| formula | space group | functional | enthalpy of formation [eV atom⁻¹] |
|---|---|---|---|
| triclinic NiTi7V7O24(PO4) | P1, no. 1 | r2SCAN+U | -2.76 |